Crystal	Symmetry	Method	Remark	Result
orthorhombic FeAl3Si2(001) on B1 MgO(100), lattice match 2	-	r2SCAN+rVV10	this method failed a lab check: work of separation	interface separation energy 1.02 J/m²
Zn8TeSe2S5	C2	r2SCAN	-	volume 21.3 Å³ per atom